Computed values

AuVF$_6$ (R$\bar{3}$), on the lattice of AgVF6
functional: HSE12
remark: doubtful: it relaxed to a cell whose proportions differ from the given one's by over 8%
computed energy gap: 2.46 eV